Q: What does ωB97M-V//r2SCAN+rVV10 give for Si(OEt)4 adsorbed on dried amorphous SiO2, with strained, exposed Si and 1.4 free OH per nm² (intact molecule, surface coverage 0.69 nm^-2) (remark: the same calculation in r2SCAN+rVV10 missed its lab check; one small patch, and a learned potential made the glass; the surface is metastable, as it has a lower form; at best metastable, as a reacted form is lower in r2SCAN+rVV10)?
A: The energy of adsorption, negative when adsorption is favorable is -2.01 eV.